{"compound": "double perovskite MoLa2LiO6", "method": "r²SCAN+U", "magnetic moment per atom [μ_B/atom]": 0.10}